DFT results

| compound | case | theory | result |
|---|---|---|---|
| gaseous TaCl3(OEt)⁻ | singlet, anion of: trichloro(ethoxo)tantalum | ωB97X-D3(BJ) | maximum Cl-Ta-O angle 174 degrees |
| gaseous TaCl4(OPh)⁺ | doublet, cation of: tetrachloro(phenoxo)tantalum | ωB97X-D3(BJ) | maximum Cl-Ta-O angle 175 degrees |
| gaseous TaCl4(OAc)⁻ | doublet, anion of: (acetato)tetrachlorotantalum | ωB97X-D3(BJ) | maximum Cl-Ta-O angle 152 degrees; O–Ta–O angle 60 degrees |
| gaseous TaCl4(OtBu) | name: (tert-butoxo)tetrachlorotantalum | ωB97X-D3(BJ) | maximum Cl-Ta-O angle 113 degrees |